Q: What does HSE06+MBD-FI (on r2SCAN+rVV10's structures) give for ZrSn2S4 (space group Pbam) (scheme: MBD-FI, parts: chains)?
A: The binding energy of chains in HSE06+MBD-FI is 246 meV/Å.

Task: estimate the HSE06+MBD-FI (on r2SCAN+rVV10's structures) result for triclinic CdC2O2N2H6I2 (space group P-1, No. 2) (scheme: MBD-FI, parts: chains).
Answer: binding energy of chains in HSE06+MBD-FI 293 meV/Å